## CdCu3O4 in P3m1
PET-OMat-S (machine-learned potential) results
elastic stiffness constant C44: 5.60 GPa
Poisson's ratio (Voigt–Reuss–Hill average): 0.449
isotropic aggregate VP: 4.719 km/s
transverse wave speed cT in a polycrystalline solid: 1.437 km/s
Debye temperature from elastic wave velocities: 208.3 K

## Co2RuSi6 in P-3m1
PET-OMat-S (machine-learned potential) results
elastic stiffness constant C44: 66.36 GPa

## IrNi in P4/mmm
PET-OMat-S (machine-learned potential) results
elastic stiffness constant C44: 174.5 GPa
Poisson's ratio (Voigt–Reuss–Hill average): 0.298
isotropic aggregate VP: 5.131 km/s
transverse wave speed cT in a polycrystalline solid: 2.753 km/s
Debye temperature from elastic wave velocities: 392.1 K

## Al5C3P in P6_3mc
PET-MAD-S 1.6 (machine-learned potential) results
elastic stiffness constant C44: 66.59 GPa

## Hg2SSe in P-4m2
DFT-PBEsol results
remark: doubtful
elastic stiffness constant C44: 20.25 GPa
Poisson's ratio (Voigt–Reuss–Hill average): 0.390
isotropic aggregate VP: 3.062 km/s
transverse wave speed cT in a polycrystalline solid: 1.301 km/s
Debye temperature from elastic wave velocities: 145.4 K

## L12 PdPt3
DFT-PBEsol results
elastic stiffness constant C44: 92.17 GPa
Poisson's ratio (Voigt–Reuss–Hill average): 0.377
isotropic aggregate VP: 4.356 km/s
transverse wave speed cT in a polycrystalline solid: 1.934 km/s
Debye temperature from elastic wave velocities: 264.4 K

## Zn4S2SeTe in P3m1
Stillinger-Weber (force field) results
elastic stiffness constant C44: 30.60 GPa
Poisson's ratio (Voigt–Reuss–Hill average): 0.327
isotropic aggregate VP: 5.492 km/s
transverse wave speed cT in a polycrystalline solid: 2.784 km/s
Debye temperature from elastic wave velocities: 326.5 K

## In5PAs3Sb in R3m
DFT-PBEsol results
elastic stiffness constant C44: 22.26 GPa
Poisson's ratio (Voigt–Reuss–Hill average): 0.302
calculated Vickers hardness (empirical relation): 3.708 GPa
isotropic aggregate VP: 3.978 km/s
transverse wave speed cT in a polycrystalline solid: 2.117 km/s
Debye temperature from elastic wave velocities: 229.6 K

## NbSiC2 in P63mc
PET-OMat-S (machine-learned potential) results
elastic stiffness constant C44: 53.93 GPa

## BeCdZnTe3 in P3m1
SevenNet-0+D3(BJ) (machine-learned potential) results
elastic stiffness constant C44: 9.58 GPa

## B2 NiTi in Pm-3m
DFT-PBEsol results
elastic stiffness constant C44: 52.46 GPa
experimental value: C44 = 40 GPa (B2)

## Au2In6Bi in P-3m1
SevenNet-0 (machine-learned potential) results
elastic stiffness constant C44: 5.79 GPa
Poisson's ratio (Voigt–Reuss–Hill average): 0.425
isotropic aggregate VP: 2.323 km/s
transverse wave speed cT in a polycrystalline solid: 0.839 km/s
Debye temperature from elastic wave velocities: 93.56 K

## Li7SbO6 in R3
PET-OMAD-S (machine-learned potential) results
elastic stiffness constant C44: 69.17 GPa
Poisson's ratio (Voigt–Reuss–Hill average): 0.230
isotropic aggregate VP: 7.098 km/s
transverse wave speed cT in a polycrystalline solid: 4.201 km/s
Debye temperature from elastic wave velocities: 660.0 K

## RuCoNiGe6 in P3m1
SevenNet-l3i5 (machine-learned potential) results
elastic stiffness constant C44: 8.52 GPa

## Mg2STe in P3m1
SevenNet-0 (machine-learned potential) results
elastic stiffness constant C44: 13.63 GPa
Poisson's ratio (Voigt–Reuss–Hill average): 0.330
isotropic aggregate VP: 4.544 km/s
transverse wave speed cT in a polycrystalline solid: 2.291 km/s
Debye temperature from elastic wave velocities: 250.6 K

## diamond-structure Pb in Fd-3m
DFT-PBEsol results
elastic stiffness constant C44: 13.40 GPa
Poisson's ratio (Voigt–Reuss–Hill average): 0.369
isotropic aggregate VP: 2.257 km/s
transverse wave speed cT in a polycrystalline solid: 1.030 km/s
Debye temperature from elastic wave velocities: 100.1 K
experimental value: Pb (Fm-3m): Poisson's ratio = 0.43 (298 K), longitudinal speed of sound = 2.2 km/s (isotropic), transverse speed of sound = 700 m/s (293 K), Debye temperature = 90 K (calorimetric)